Computed values

* InAgTeSe (I212121), neutral Ag vacancy defect (VAg): r2SCAN with the RPA's correction Ag vacancy formation energy with RPA correction 0.90 eV
* CdAg2GeTe2S2 (C2), neutral Ag vacancy defect (VAg): r2SCAN+rVV10 with the RPA's correction Ag vacancy formation energy with RPA correction 0.60 eV